Computed values

1. In4PAs2Sb (Pmm2), +1.2% biaxial strain in the (001) plane: LDA volume per atom 28.6 Å^3/atom
2. SrAgAs (P63/mmc), +2.4% uniaxial strain along [1-100], other dimensions held: MACE-MPA-0 (machine-learned potential) (remark: without LO-TO splitting) highest-frequency Γ mode without LO–TO splitting 157 cm-1
3. wurtzite BAs (P63mc), -1.2% biaxial strain in the (0001) plane: MACE-MPA-0 (machine-learned potential) E_strain 4.267 meV/atom, average in-plane normal stress (+ tensile, − compressive) -4.138 GPa
4. layered perovskite distrontium ruthenate: PBEsol ρ 6.048 g/cm^3, mean nearest-neighbor separation 2.103 Å, a-axis length 3.833 Å, unit cell dimension c 12.72 Å, average Sr-site bond length (7 nearest neighbors) 2.654 Å; vs lab value: density = 5.911 g/cm³ (K2NiF4 type), a = 3.87, c = 12.74 Å (K2NiF4 type)
5. MgCdZn2O4 (C2), C2 order: LDA hole effective mass (harmonic mean over directions) 0.592 mₑ, configurational energy (Amm2 ordering taken as zero) -10.58 meV/atom
6. SnZn4O5 (R3m): SevenNet-0 (machine-learned potential) (remark: without LO-TO splitting) highest-frequency Γ mode without LO–TO splitting 515 cm-1
7. IrAgCuIn (Pmmm): PET-MAD-S 1.6 (machine-learned potential) volume per atom 15.6 Å^3/atom
8. disilicon dinitride oxide (Cmc21), -2.4% uniaxial strain along [010]: PBE largest N–ligand distance in the first coordination shell 1.733 Å, average strain perpendicular to the loading direction 0.343 %
9. C54 TiSi2 (Fddd), +2.25% uniaxial strain along [010], other dimensions held: SevenNet-0 (machine-learned potential) E_strain 4.071 meV/atom, uniaxial stress (tension positive) 4.054 GPa
10. Pb3SSeTe (Cm): PBE volume per atom 31.6 Å^3/atom
11. NbNi9Zn2 (P4/mmm): WC largest single-site spin moment (m_max) 0.395 μ_B
12. CsCl-type lithium auride: r²SCAN mean density of states in a window of roughly ±0.2 eV centred on E_F 0.222 states/eV per atom, average v_F 11.83 10⁵ m/s